amorphous In-Ga-Zn oxide (In:Ga:Zn = 1:1:4), Zn atom (bonded to 4 O; 3.56 Å from the defect) at an O vacancy holding two H (charge 0; as two H on metals; the missing O was bonded to 4 Zn; nearest metals Zn at 1.9 Å, Zn at 2.0 Å, Zn at 2.1 Å, Zn at 2.1 Å and Zn at 3.7 Å)
functional: LAK on r2SCAN geometries
remark: such values missed their lab check; a learned potential made the glass; includes a lasting rearrangement of the glass
C_Q (e²qQ/h) of ⁶⁷Zn: 28.7 MHz

gas-phase dissociative electron attachment e⁻ + ZnH(OMe) → Zn(OMe) + H⁻
functional: r2SCAN-D4//ωB97X-D3(BJ)
remark: not checked against measurements
thermochemical onset at 0 K: 2.68 eV

baddeleyite (zirconium oxide), P incorporated on the Zr sublattice, atoms exchanged with reservoirs of the pure elements
functional: DFT-HSE06
remark: a hybrid suits this metal reservoir poorly; not checked against measurements
defect formation enthalpy with the Fermi energy at midgap: 5.99 eV
stable charge state q at midgap E$_{F}$: 1 e
energy of formation for net charge +1 with the electron chemical potential at the VBM: 3.36 eV
energy of formation for net charge -1 with the electron chemical potential at the VBM: 9.96 eV

cubic carborundum in F$\bar{4}$3m, (111) ISF, free-hole density of 10×10²⁰ /cm³
functional: LDA on r2SCAN geometries
remark: not checked against measurements
planar fault energy: -8.4 mJ/m²

MgCl$_{2}$(10$\bar{1}$4) surface, reaction Mg* + 2 Cl* + 2 HI(g) → Mg vacancy + MgI2(g) + 2 HCl(g) at a top Mg atom (originally bonded to 5 Cl), lateral cell area of 1.56 nm²
functional: r2SCAN+rVV10
remark: this method missed its lab check on which materials etch
overall reaction energy per atom removed: 3.24 eV

V_O near the Si$_{2}$N$_{2}$O/Si(001) interface, at a depth of 2.8 Å in amorphous Si$_{2}$N$_{2}$O from interface 2, 2-fold coordinated by Si
functional: TASK
remark: one site in one model; shallow levels aren't counted
thermodynamically stable charge state across the entire band gap of Si: 0.00 e

T-phase (P42/nmc) HfO$_{2}$ (001) film with 6 layers of metal ions and vacuum on both sides, hkl in the 3.6 × 3.6 × 5.2 Å cell setting, 1 H$_{2}$O/25 Å² adsorbed on each face
functional: r2SCAN+rVV10
remark: not checked against measurements
energy of the parent bulk crystal relative to the bulk monoclinic (P21/c) phase: 127.8 meV per cation

gaseous Rh(iPr-amd), name: (N,N'-diisopropylacetamidinato)rhodium
functional: r2SCAN-D4//ωB97X-D3(BJ)
remark: not checked against measurements; a ground state's spin is unsure
IE_v: 6.08 eV
adiabatic ionization energy: 5.85 eV
EA (adiabatic): 0.53 eV
vertical detachment energy (VDE) of the anion: 0.73 eV

reaction Ti(CH3)Cp2* → Ti(CH3)(Cp)* + (Cp)* on Al-terminated Al3Ti(110)
functional: harmonic transition-state theory on optB88-vdW//rev-vdW-DF2
remark: the same calculation in rev-vdW-DF2 missed its lab check on barriers; DFT didn't follow the whole path
lg(k$_{fwd}$/s⁻¹) at 200 °C: 1.1
lg(k$_{fwd}$/s⁻¹) at 300 °C: 3.4
lg(k$_{fwd}$/s⁻¹) at 400 °C: 5.0
log₁₀(k_−1/s⁻¹), reverse step, per site with θ = 1 for each reacting adsorbate, T = 300 °C: 1.0

α-cristobalite SiO$_{2}$(101) surface with 4.9 Cl atoms per nm², reaction SiMe3(NMe2) → SiMe3* + NMe2* (opening one of the surface's Si-O bonds; SiMe3(NMe2) = (dimethylamino)trimethylsilane), lateral cell area: 1.63 nm²
functional: HSE06-D3(BJ)//r2SCAN+rVV10
remark: not checked against measurements
energy of the adsorbed products relative to the separated reactants: 2.09 eV

InMe3 adsorbed on bare rutile TiO2(110), coverage 0.87 per nm², intact
functional: HSE06-D3//r2SCAN+rVV10
remark: not checked against measurements; depends on the slab's thickness; at best metastable, as a reacted form is lower in r2SCAN+rVV10
electronic adsorption energy ΔE$_{ads}$, exothermic negative: -1.16 eV

polar orthorhombic (Pca21) Hf0.5Zr0.5O2 with Sc on 6.25% of the cation sites and compensating vacancies on 1.56% of the O sites, (001) film at +3% biaxial strain, one quasi-random Hf15Zr15Sc2O63 cell, uniform polarization reversal with oxygen crossing the cation planes, through Pbcm
functional: DFT-r2SCAN
remark: not checked against measurements
polarisation switching barrier: 178.4 meV per formula unit
energy offset of the reversed-polarization state from the starting state, without dopant migration: 3.3 meV per formula unit
spontaneous polarisation along c, taken as half the switched charge: 74.5 μC cm⁻²

wurtzite GaN in P63mc, Pd on Ga's site, net spin 2 μB at charge +1 and 3 μB at charge 0
functional: DFT-r2SCAN
remark: the carrier changes its orbital on the way; from an extrapolated curve; such barriers missed their lab check, and real ones can be far lower
classical barrier to hole trapping by the defect in charge state 0, from configuration-coordinate curves: 0.01 eV

clean Ru(0001), band of the twist of CH2 bonded to C and three Ru (mixed with the wag of CH2 bonded to C and three Ru; one mode per cell) at the reacting site before the step Et* + H* → C2H6 (earlier: C2H6 dissociates at a bond to H), lateral cell size 1.0 nm²
functional: r2SCAN+rVV10
contribution of the assigned motion to the band: 48 %

amorphous InGaZnO4, Zn atom (bonded to 6 O at 2.02 to 2.36 Å), defect-free, quenched sample 5
functional: HSE06 on r2SCAN geometries
remark: such values missed their lab check; a learned potential made the glass
C_Q (e²qQ/h) of ⁶⁷Zn: 16.1 MHz

polar orthorhombic (Pca21) Hf0.5Zr0.5O2 with Y on 3.12% of the cation sites and Ta on 3.12% of the cation sites, stress-free, one quasi-random Hf15Zr15YTaO64 cell
functional: DFT-HSE06
remark: not checked against measurements
average high-frequency dielectric constant ε$_{∞}$: 4.55